amorphous In-Ga-Zn-O (In:Ga:Zn = 1:3:6), Ga atom (neighbours O at 1.85, 1.87 and 1.88 Å; H at 1.64 Å; nearest metal Zn at 3.07 Å; 1.64 Å from the defect) at an O vacancy holding one H (charge +1; as H on metal; the missing O was bonded to 1 Ga and 3 Zn; nearest metals Ga at 1.8 Å, Zn at 2.0 Å, Zn at 2.3 Å, Zn at 2.8 Å and Ga at 3.4 Å)
functional: HSE06 on r²SCAN geometries
remark: such values missed their lab check; a learned potential made the glass
C_Q (e²qQ/h) of ⁷¹Ga: -12.6 MHz
EFG asymmetry parameter η: 0.52

rhombohedral perovskite LaAlO3, Fe at the Al position (FeAl), total spin moment of 3 μB in the +2 charge state and 2 μB in the +1 charge state
functional: DD-r²SCAN
remark: the spin is unsure; a lower electronic state was found
offset ΔQ of the potential energy curve minima for charge states +2 and +1: 1.48 amu^½ Å
largest atomic displacement between the +2 and +1 charge states: 0.06 Å

reaction MoCp2Cl2* → MoCp2Cl* + Cl* on Mo(110) precovered with 11.4 Si per nm², surface cell area 1.75 nm²
functional: harmonic transition-state theory on r²SCAN+rVV10//rev-vdW-DF2
remark: the same calculation in rev-vdW-DF2 missed its lab check on clean surfaces' barriers; may be too fast, as any rise to the separated fragments isn't counted
log10 of the reaction probability per incident gas molecule at 300 °C: 0.0

sixfold-coordinated site on the α-AlF3 (01-12) surface, reaction Al* + 3 F* + 2 CH3CN(g) → Al vacancy + AlF3(CH3CN)2(g) at a top Al atom (originally bonded to 6 F), 1.92 nm² surface cell
functional: HSE06-D3(BJ)//r²SCAN+rVV10
remark: not checked against measurements
ΔE_overall per atom removed: 3.46 eV